Computed values

gaseous AsH2(NH2), name: aminoarsine
functional: r2SCAN-D4//ωB97X-D3(BJ)
remark: not checked against measurements
vertical ionization potential: 9.68 eV
AIE: 8.51 eV